Simulation summary

trigonal AlIn2As2P (P3m1, no. 156) (3 GPa) was studied in DFT-HSE06, where its computed band gap equals 1.5 eV. Within DFT-PBEsol, Cd2LiGe (F-43m) is found to have a formation energy from the elements of -0.1 eV per atom. tetragonal TiPbO3 (P4mm, no. 99) (+2% (001) biaxial strain, out-of-plane dimension fixed) was studied in RPBE, where its computed band gap equals 2.0 eV. An atomically thin sheet of ordered ZrS1.5Se0.5 was studied in PW91, where its computed smallest direct gap equals 0.883 eV.